{"formula": "S on Si's site near the interface of HfO2/SiO2 on Si0.75Ge0.25(001) strained to Si", "case": "2.5 Å into the Si0.75Ge0.25 from interface 1, the upper (001) face of Si0.75Ge0.25 against SiO2", "xc": "r2SCAN", "remark": "one site in one model; shallow levels aren't counted; includes a wider rearrangement of the stack", "stable charge with the Fermi level at the VBM of Si0.75Ge0.25 [e]": 1, "stable charge with the Fermi level at the CBM of Si0.75Ge0.25 [e]": 0.00}
{"formula": "Te on Si's site near the interface of pseudomorphic Si0.75Ge0.25 on Si(001)", "case": "2.0 Å on the Si side of interface 1, site bonded to 4 Si atoms", "xc": "HISS", "remark": "one site in one model; shallow levels aren't counted", "stable charge with the Fermi level at the VBM of Si0.75Ge0.25 [e]": 2, "stable charge with the Fermi level at the CBM of Si0.75Ge0.25 [e]": 0.00}
{"formula": "interstitial H near the interface of SiO2 on relaxed Si0.75Ge0.25(001)", "case": "Si0.75Ge0.25 side of interface 1, 0.2 Å in, coordinated by 2 Si when charged +1 and by 1 Si when charged -1", "xc": "HSE06", "remark": "one site in one model; shallow levels aren't counted; its depth differs with its charge", "stable charge with the Fermi level at the VBM of Si0.75Ge0.25 [e]": 1, "stable charge with the Fermi level at the CBM of Si0.75Ge0.25 [e]": -1}